First-principles data

Bi4Te3S3, 2D form
functional: GGA-PBEsol
heat of formation: -0.25 eV atom⁻¹